compound, space group, case, theory, result
TaCoNi2(100), "I-4m2, #119", 7.2 Å thick film, DFT (PBEsol), work function 4.6 eV
BaSr2O3, Immm, "(100) surface, 7.4 Å film", r²SCAN+D4, VBM depth below vacuum 3.1 eV
HfTaSi, -, "(100) film, about 11 Å thick (on the ordered crystal's own axes), with Mo for the outermost Ta", DFT (PBEsol), mean nearest-neighbour distance 2.658 Å; thickness d from the bottommost to the topmost atom 9.562 Å; minimum distance d_min from a substitution site to any atom in the rest of the slab 2.584 Å
ZrNi3Zn2(10-10), "P-3m1, #164", 10.8 Å thick film, r2SCAN meta-GGA, N(E) within ~0.2 eV of E_F 0.612 states/eV per atom